Calculated properties

Within DFT-LDA, polar orthorhombic (Pca21) HfO2 with La on 12.5% of the cation sites and W on 6.25% of the cation sites (stress-free, one quasi-random Hf26La4W2O64 cell) (remark: not checked against measurements) is found to have an a of 5.256 Å, a lattice constant b of 5.057 Å and a c of 5.076 Å.

Within r²SCAN+rVV10//rev-vdW-DF2, CH₃CH(CH₃)NH on Ni/Si-terminated NiSi(111) (remark: the same calculation in rev-vdW-DF2 missed its lab check) is found to have an E_form (ref. CH₄(g), NH₃(g), H₂(g)) of 0.86 eV.

An In atom (bonded to 6 O; to 5 O without the defect; 3.83 Å from the defect) at interstitial H (charge -1; as H on metal; nearest metals Ga at 1.7 Å, Zn at 1.8 Å, Zn at 2.1 Å, Zn at 3.3 Å and Ga at 3.7 Å) in reduced-density amorphous InGaZnO₄ (ρ = 5.53 g cm⁻³) was studied in HSE06 on r²SCAN geometries (remark: such values missed their lab check, which had only other elements; a learned potential made the glass; usually not the lowest form at this charge; includes a lasting rearrangement of the glass; the sign means little, as η is near 1), where its ¹¹⁵In NQCC (C_Q) equals -255 MHz.

a vacancy of W in free-standing monolayer 2H-WTe2 was studied in HSE (remark: the defect holds the carrier little better than the perfect sheet does; such values missed their lab check), where its trap level E_t − E_v (1-/2-) equals 1.63 eV, its trap depth E_c − E_t (1-/2-) equals -0.11 eV and its ε(-1/-2) vs. vacuum equals -3.36 eV.